DFT results

Crystal	Symmetry	System	Method	Result
tetragonal CdSiP$_{2}$	I$\bar{4}$2d	+3.6% [110] uniaxial strain, lateral dimensions fixed	DFT-r2SCAN	energy relative to the unstrained structure 11.89 meV atom⁻¹; stress along the uniaxial loading direction (positive for tension) 4.801 GPa
AlB2P2As	Imm2	-0.5% biaxial strain in the (100) plane	MACE-MPA-0 (machine-learned potential)	energy relative to the unstrained structure 0.446 meV atom⁻¹; ⟨σ$_{∥}$⟩ (tension positive) -0.943 GPa
tetragonal RbCaH$_{2}$F	P4/mmm	+1.6% [100] uniaxial strain, lateral dimensions fixed	N12	energy relative to the unstrained structure 0.392 meV atom⁻¹; stress along the uniaxial loading direction (positive for tension) 0.819 GPa
SrAl4O7	C2/c	-2% uniaxial strain along [010]	DFT-r2SCAN	energy relative to the unstrained structure 2.716 meV atom⁻¹; stress along the uniaxial loading direction (positive for tension) -3.279 GPa
rhombohedral YScAl$_{2}$N$_{4}$ (yttrium scandium aluminum nitride)	R3m	biaxially strained by -1.6% in the (10$\bar{1}$0) plane	DFT-r2SCAN	energy relative to the unstrained structure 8.180 meV atom⁻¹; ⟨σ$_{∥}$⟩ (tension positive) -7.662 GPa
scheelite-type CaMoO$_{4}$	I4$_{1}$/a	+2% (001) biaxial strain, out-of-plane dimension fixed	MACE-MPA-0 (machine-learned potential)	energy relative to the unstrained structure 5.506 meV atom⁻¹; ⟨σ$_{∥}$⟩ (tension positive) 2.992 GPa
trigonal Eu$_{2}$O$_{2}$Se	P$\bar{3}$m1	-1% [11$\bar{2}$0] uniaxial strain	SevenNet-l3i5 (machine-learned potential)	energy relative to the unstrained structure 0.449 meV atom⁻¹; stress along the uniaxial loading direction (positive for tension) -0.730 GPa
rhombohedral perovskite KNbO$_{3}$	-	biaxially strained by -2% in the (11$\bar{2}$0) plane	AM05	energy relative to the unstrained structure 8.795 meV atom⁻¹; ⟨σ$_{∥}$⟩ (tension positive) -5.284 GPa
wurtzite InAs	-	+0.8% [0001] uniaxial strain	DFT-PBEsol	energy relative to the unstrained structure 0.529 meV atom⁻¹; stress along the uniaxial loading direction (positive for tension) 0.753 GPa
tetragonal AgCu$_{8}$ intermetallic	I4/mmm	biaxially strained by +1.6% in the (001) plane	PET-OMAD-S (machine-learned potential)	energy relative to the unstrained structure 1.458 meV atom⁻¹; ⟨σ$_{∥}$⟩ (tension positive) 1.250 GPa
orthorhombic Na$_{3}$Li$_{3}$TePo$_{2}$	Imm2	+2.25% [001] uniaxial strain, lateral dimensions fixed	DFT-PBEsol	energy relative to the unstrained structure 1.602 meV atom⁻¹; stress along the uniaxial loading direction (positive for tension) 0.780 GPa
hexagonal NaYO$_{2}$ (sodium yttrium oxide)	P6$_{3}$/mmc	+2% [11$\bar{2}$0] uniaxial strain	DFT (LDA)	energy relative to the unstrained structure 3.385 meV atom⁻¹; stress along the uniaxial loading direction (positive for tension) 4.192 GPa
SrCu2Te2	I4/mmm	+2.4% uniaxial strain along [100]	BLYP	energy relative to the unstrained structure 3.379 meV atom⁻¹; stress along the uniaxial loading direction (positive for tension) 1.657 GPa
magnesite (MgCO3)	R-3c	-4.5% uniaxial strain along [1-100]	DFT-r2SCAN	energy relative to the unstrained structure 14.66 meV atom⁻¹; stress along the uniaxial loading direction (positive for tension) -11.04 GPa
rhombohedral ordered Mg$_{0.5}$Zn$_{0.5}$O	R3m	biaxially strained by +2.4% in the (10$\bar{1}$0) plane	rigid-ion Morse (force field)	energy relative to the unstrained structure 6.763 meV atom⁻¹; ⟨σ$_{∥}$⟩ (tension positive) 3.799 GPa
rhombohedral ordered In$_{0.5}$GaAl$_{0.5}$O$_{3}$	R$\bar{3}$	biaxially strained by -0.75% in the (0001) plane	MACE-MPA-0 (machine-learned potential)	energy relative to the unstrained structure 1.760 meV atom⁻¹; ⟨σ$_{∥}$⟩ (tension positive) -3.516 GPa
2H-BaNiO3	P63/mmc	+1.5% biaxial strain in the (10-10) plane, other dimensions held	optB86b-vdW	energy relative to the unstrained structure 3.700 meV atom⁻¹; ⟨σ$_{∥}$⟩ (tension positive) 3.467 GPa
tetragonal YLuV$_{2}$Se$_{8}$ (yttrium lutetium vanadium selenide)	I$\bar{4}$	biaxially strained by -0.75% in the (001) plane	TM	energy relative to the unstrained structure 0.726 meV atom⁻¹; ⟨σ$_{∥}$⟩ (tension positive) -0.647 GPa
tetragonal HfO$_{2}$ (hafnium oxide)	P4$_{2}$/nmc	biaxially strained by -3.6% in the (001) plane	DFT-PBEsol	energy relative to the unstrained structure 58.28 meV atom⁻¹; ⟨σ$_{∥}$⟩ (tension positive) -24.76 GPa
orthorhombic GeSi$_{2}$	Imma	+1% [010] uniaxial strain	DFT-r2SCAN	energy relative to the unstrained structure 1.010 meV atom⁻¹; stress along the uniaxial loading direction (positive for tension) 1.613 GPa
rhombohedral In$_{2}$S$_{3}$ (indium sulfide)	R$\bar{3}$c	shear strain of +4.5% between the [0001] and [1$\bar{1}$00] directions	DFT (LDA)	energy relative to the unstrained structure 2.840 meV atom⁻¹; stress in shear 0.932 GPa
post-perovskite MgGeO$_{3}$	Cmcm	biaxially strained by +2% in the (010) plane	DFT-r2SCAN	energy relative to the unstrained structure 10.61 meV atom⁻¹; ⟨σ$_{∥}$⟩ (tension positive) 8.989 GPa
L12 Pt$_{3}$Ag	-	biaxially strained by +1.6% in the (001) plane	EAM (force field)	energy relative to the unstrained structure 4.935 meV atom⁻¹; ⟨σ$_{∥}$⟩ (tension positive) 3.134 GPa
InScAl3N5	R3m	-2.4% uniaxial strain along [0001]	DFT-r2SCAN	energy relative to the unstrained structure 7.494 meV atom⁻¹; stress along the uniaxial loading direction (positive for tension) -8.116 GPa
ScZrRhCu	F-43m	+2.25% biaxial strain in the (001) plane, other dimensions held	PET-OMAD-S (machine-learned potential)	energy relative to the unstrained structure 14.11 meV atom⁻¹; ⟨σ$_{∥}$⟩ (tension positive) 5.762 GPa
orthorhombic FrK$_{4}$Br$_{5}$ (francium potassium bromide)	Immm	+3.6% [010] uniaxial strain	PET-MAD-S 1.6+D3(BJ) (machine-learned potential)	energy relative to the unstrained structure 4.926 meV atom⁻¹; stress along the uniaxial loading direction (positive for tension) 1.032 GPa
trigonal ordered Hg$_{0.25}$Zn$_{0.75}$Se$_{0.5}$Te$_{0.5}$	P3m1	+1.5% [11$\bar{2}$0] uniaxial strain	BLYP	energy relative to the unstrained structure 0.772 meV atom⁻¹; stress along the uniaxial loading direction (positive for tension) 0.622 GPa
trigonal MgCd$_{3}$Hg$_{2}$S$_{6}$ (magnesium cadmium mercury sulfide)	P3m1	-0.8% [11$\bar{2}$0] uniaxial strain	BEEF-vdW	energy relative to the unstrained structure 0.288 meV atom⁻¹; stress along the uniaxial loading direction (positive for tension) -0.357 GPa
trigonal Th$_{2}$N$_{2}$Se	P$\bar{3}$m1	-2% [1$\bar{1}$00] uniaxial strain	PET-OMat-S (machine-learned potential)	energy relative to the unstrained structure 3.456 meV atom⁻¹; stress along the uniaxial loading direction (positive for tension) -2.685 GPa
La3AuS6	P-1	-2.4% biaxial strain in the (001) plane	DFT-r2SCAN	energy relative to the unstrained structure 9.901 meV atom⁻¹; ⟨σ$_{∥}$⟩ (tension positive) -2.574 GPa
B20 RuSi	-	biaxially strained by +1.5% in the (001) plane	SevenNet-0 (machine-learned potential)	energy relative to the unstrained structure 2.746 meV atom⁻¹; ⟨σ$_{∥}$⟩ (tension positive) 2.273 GPa
hexagonal TeAsCl	P6$_{3}$mc	+2.4% [1$\bar{1}$00] uniaxial strain	PET-MAD-S 1.6+D3(BJ) (machine-learned potential)	energy relative to the unstrained structure 2.516 meV atom⁻¹; stress along the uniaxial loading direction (positive for tension) 1.274 GPa